Simulation summary

## trigonal Cd2TeSe [P3m1, trigonal]
r2SCAN+rVV10 and r2SCAN results
k²_max (thickness-shear mode): 1.9 %
maximum e31,f of a clamped film: 0.23 C m⁻²
maximum thin-film energy harvesting figure of merit: 0.6 GPa

## monoclinic Ga4GeS7 [Pc, monoclinic]
DFT-r2SCAN results
k²_max (thickness-shear mode): 0.9 %
maximum e31,f of a clamped film: 0.20 C m⁻²
maximum thin-film energy harvesting figure of merit: 0.28 GPa

## tetragonal Be5Te3Se2 [I-4m2, tetragonal]
DFT-r2SCAN results
k²_max (thickness-shear mode): 1.8 %
maximum e31,f of a clamped film: 0.28 C m⁻²
maximum thin-film energy harvesting figure of merit: 1.1 GPa

## BiInO3 [R3c]
DFT-r2SCAN results
k²_max (thickness-shear mode): 58.1 %
maximum e31,f of a clamped film: 5.27 C m⁻²
maximum thin-film energy harvesting figure of merit: 53.4 GPa

## La3AlVS7 [P63]
r2SCAN and HSE06 results
k²_max (thickness-shear mode): 16.2 %
maximum e31,f of a clamped film: 1.13 C m⁻²
maximum thin-film energy harvesting figure of merit: 7.2 GPa

## MgFeCr4O8 [Cm]
r2SCAN+U and HSE06 results
k²_max (thickness-shear mode): 0.7 %
maximum e31,f of a clamped film: 0.29 C m⁻²
maximum thin-film energy harvesting figure of merit: 0.87 GPa

## orthorhombic Al2Sn2S5 [Pna2_1, orthorhombic]
DFT-r2SCAN results
k²_max (thickness-shear mode): 4.2 %
maximum e31,f of a clamped film: 0.47 C m⁻²
maximum thin-film energy harvesting figure of merit: 1.1 GPa

## CuPt-ordered In2AsP [R3m, rhombohedral]
r2SCAN+rVV10 and r2SCAN results
k²_max (thickness-shear mode): 0.0 %
maximum e31,f of a clamped film: 0.02 C m⁻²
maximum thin-film energy harvesting figure of merit: 0 GPa

## tetragonal CuAuAl2Te4 [I-4, tetragonal]
r2SCAN+rVV10 and r2SCAN results
k²_max (thickness-shear mode): 0.2 %
maximum e31,f of a clamped film: 0.09 C m⁻²
maximum thin-film energy harvesting figure of merit: 0.08 GPa

## orthorhombic BaGeO3
DFT-r2SCAN results
k²_max (thickness-shear mode): 0.3 %
maximum e31,f of a clamped film: 0.17 C m⁻²
maximum thin-film energy harvesting figure of merit: 0.3 GPa

## triclinic AgTiMoO6 [P1, triclinic]
r2SCAN and HSE06 results
k²_max (thickness-shear mode): 1.8 %
maximum e31,f of a clamped film: 0.78 C m⁻²
maximum thin-film energy harvesting figure of merit: 3.4 GPa

## tetragonal AgAl3As2Te2 [P-4m2, tetragonal]
r2SCAN+rVV10 and r2SCAN results
k²_max (thickness-shear mode): 0.0 %
maximum e31,f of a clamped film: 0.05 C m⁻²
maximum thin-film energy harvesting figure of merit: 0 GPa

## alpha-Al4SiC4
DFT-r2SCAN results
k²_max (thickness-shear mode): 0.0 %
maximum e31,f of a clamped film: 0.13 C m⁻²
maximum thin-film energy harvesting figure of merit: 0.1 GPa

## trigonal Mo2SeS3 [P3m1, trigonal]
r2SCAN+rVV10 and r2SCAN results
k²_max (thickness-shear mode): 0.3 %
maximum e31,f of a clamped film: 0.01 C m⁻²
maximum thin-film energy harvesting figure of merit: 0 GPa

## Zn5In2S8 [I-4m2]
DFT-r2SCAN results
k²_max (thickness-shear mode): 0.5 %
maximum e31,f of a clamped film: 0.14 C m⁻²
maximum thin-film energy harvesting figure of merit: 0.22 GPa

## NdTa7O19 [P-6c2]
DFT-r2SCAN results
k²_max (thickness-shear mode): 0.1 %
maximum e31,f of a clamped film: 0.09 C m⁻²
maximum thin-film energy harvesting figure of merit: 0.03 GPa